DFT results

Crystal	Case	Method	Remark	Result
Al at the coincidence interface of Rh(111) with Ti(0001)	one solute atom per 1.00 nm², matched at 16:13 surface cells, rotated by 13.9°, Ti strained by 1.6% and 1.6%	RPBE	not checked against measurements; an idealized interface, with no sites tried inside the Ti	min E_seg vs. substitutional solute in bulk Rh (E_seg < 0: segregation favored) 0.00 eV
Si at the coincidence interface of Rh(111) with O-terminated α-quartz SiO2(0001)	one solute atom per 0.81 nm², matched at 13:4 surface cells, rotated by 13.9°, SiO2 strained by -1.5% and -1.5%	DFT (r2SCAN)	not checked against measurements; an idealized interface, with no sites tried inside the SiO2; may depend strongly on the coverage	min E_seg vs. substitutional solute in bulk Rh (E_seg < 0: segregation favored) -2.99 eV
manganese at the coincidence-lattice interface between the (111) face of Rh and the (001) face of TiN	substitutional on Rh (3.3 Å from the interface plane, one solute per 1.00 nm²), 16:11 commensurate cells, misorientation 4.3°, TiN strains 2.4% and -0.8%	DFT (r2SCAN)	not checked against measurements; an idealized interface, with no sites tried inside the TiN	E_seg relative to a substitutional site in bulk Rh (negative if bound) -0.12 eV
Ag segregant at the coincidence interface between Rh(111) and β-Si3N4(0001)	most compressed Rh site, solute density 1/1.56 nm⁻², coincidence cell 25:3, twist 30°, ε(Si3N4) = 2%, 2%	DFT (r2SCAN)	not checked against measurements; an idealized interface, with no sites tried inside the Si3N4	E_seg relative to a substitutional site in bulk Rh (negative if bound) 0.26 eV
Nb-doped Rh Σ5 (210)[001] symmetric tilt grain boundary (fcc)	Rh substitutional site, 1.2 Å off the boundary plane, 1 solute/0.81 nm²	DFT (r2SCAN)	this method missed its lab check	E_seg relative to a substitutional site in bulk Rh (negative if bound) -0.02 eV
Zr at the Rh/α-Al2O3 coincidence phase boundary, (111) plane of Rh against the Al-terminated (0001) plane of α-Al2O3	one solute per 0.75 nm² of interface, lattice-matched at 3:1 surface cells with a 30° twist, mismatch strain of -2.2% and -2.2% taken up by Al2O3	RPBE	not checked against measurements; an idealized interface, with no sites tried inside the Al2O3; the cell's two interfaces act on each other across the thin layer; a lower structure may exist; a lower, rearranged form isn't counted	min E_seg vs. substitutional solute in bulk Rh (E_seg < 0: segregation favored) -0.34 eV